Computed values

GGA-PBEsol run on LiRhF6 (R-3), Fe_Rh center, 1 of 4 replaced (remark: doubtful: two programs disagree under PBEsol) finished: average DOS within approximately ±0.4 eV of the Fermi level = 0.467 states/eV per atom, near-EF spin polarization = -57.53 %, net spin magnetisation per cell = 3 μ_B